Simulation summary

With transition-state theory on r²SCAN+rVV10, we obtain for the reaction Si-N + HF → Si-F + H-N of one molecule with one Si-N bond in amorphous SiCN:H with a hydrogen content of 21 at.% (simulation cell Si46N32C26H28) (cleavage of one typical 1.79 Å bond between the attacked Si (bonded to 3 N, 1 C) and N (bonded to 3 Si, at 116° and 120° to the cleaved bond)) (remark: not checked against measurements; the glass is a bond-switching model; this glass's gap and easiest reactions may be those of defects; may be several orders of magnitude too high; the attacked bond doesn't fully break; a higher saddle may lie on the way; no tunnelling or back reaction) a log10 rate coefficient (s⁻¹, molecule already at the bond, 25 °C) of -13.4 and a log₁₀ k_eff (effective rate per bond in s⁻¹, equilibrium with 1 bar gas, 25 °C) of -13.4.